First-principles data

compound	symmetry	case	theory	remark	result
SrMgPt2Sn	I-4m2	(100) surface, 8.7 Å film	DFT (LDA)	doubtful: it includes the strain energy of another functional's geometry	surface formation energy 1.11 J/m^2
Mg2Nb2O7	C2/m	(110) surface, 10.4 Å film	r2SCAN+SOC	-	valence band maximum below the vacuum level 7.46 eV
La5Pb3Sb	No. 193	Sn_Pb defect, 8.33% Sn	DFT (LDA)	-	density of states within about 0.4 eV of the Fermi energy 0.849 states/eV per atom
Ti4CuBi2	C2/c	neutral Ti-on-Bi antisite, 28-atom cell	r2SCAN+rVV10	-	density of states within about 0.4 eV of the Fermi energy 1.157 states/eV per atom
Y3O4Cl	No. 63	-	DFT-HSE06	-	unit-cell edge length a 4.025 angstrom; lattice parameter b 11.60 angstrom; unit cell dimension c 11.58 angstrom
(001) PtAu4Ag4 surface	No. 139	8.2 Å film	HSEsol	-	computed bandgap 0.00 eV
MgPbBr4	No. 10	freestanding sheet, 2 layers	r2SCAN+D3(BJ)	-	electron effective mass 0.39 m₀
Hf6N5	No. 12	H_i^{0} defect, 33-atom cell, N-rich	DFT-PBEsol	-	formation enthalpy -0.36 eV
(10-10) Sr3InO surface	No. 194	12.6 Å film	DFT-r2SCAN	-	work function Φ 3.25 eV
Ta3NbMn2Ru6	No. 107	-	DFT-r2SCAN	-	E_f -0.41 eV per atom
W2ReS3Se3	No. 8	-	r2SCAN+D3(BJ)	-	volume per atom 19.2 Å³/atom
CsRbSb2S4	No. 5	-	DFT-r2SCAN	-	computed largest Eg near the Fermi energy 2.076 eV; computed energy gap between occupied and unoccupied states 2.076 eV